First-principles data

Cu7MgMo3O16(SO4) (Pm, No. 6)
functional: HSE06
remark: the magnetic order is undecided
magnetic moment: 0.0 μB per atom

Mg3BN3 (P63/mmc)
functional: a fit to the RPA's screening (on r²SCAN's bands)
inverse range of the screening: 1.28 Å⁻¹

Be15In2Ge15N32 (P1)
functional: r²SCANh
formation energy: -0.7 eV per atom

Ba3CeIr2O9 (P63/mmc)
functional: r2SCAN
magnetic moment: 0.0 μB per atom

K3IrO5 (P1, No. 1), spin polarisation off
functional: r2SCAN
volume: 18 Å³ per atom

Mg2Be17 (R-3m, No. 166), (10-11) surface plane
functional: r2SCAN
remark: on the Be side of (10−11)
barrier to splitting gaseous H2 in r2SCAN: 0 eV

TiTa2Nb2Ni14Te (I-4m2), (001) surface, no spin
functional: r2SCAN
surface energy: 0.1 J/m²

BaSc2RuGe (P4/nmm, No. 129)
functional: r2SCAN
energy above competing phases: -50 meV/atom
states at Fermi level: 0.06 per eV per atom

NaV2Mo2O8(AsO4) (P-1, No. 2)
functional: HSE06
computed band gap: 2.7 eV

Li2CaMgAl2N4 (Pc, No. 7)
functional: r2SCAN
shear modulus: 88 GPa
Young's modulus: 209 GPa

GaTi15O32 (Cm, No. 8)
functional: r²SCAN+U
density: 3.92 g/cm³
energy above competing phases: 34 meV/atom

BaCoO2 (P3121, No. 152)
functional: r²SCAN+U
shear modulus: 32 GPa
Young's modulus: 85 GPa

NiSn4 (P3121, No. 152), H_i
functional: r2SCAN
binding energy of one added H atom: -0.74 eV
volume that one added H atom takes up: 7.4 Å³
change of the cell's net moment with one H atom added: 0.00 μB

YPd2Sn (Fm-3m, No. 225), (100) surface plane
functional: r2SCAN
remark: perhaps lowered by a distortion
surface energy: 1.2 J/m²

Pt4Cu2ZnAl (Cmmm, No. 65), (011) surface plane
functional: r2SCAN
surface energy: 1.6 J/m²

PtZrSbS4Br3 (P-1, No. 2)
functional: HSE06
computed least direct gap: 2.16 eV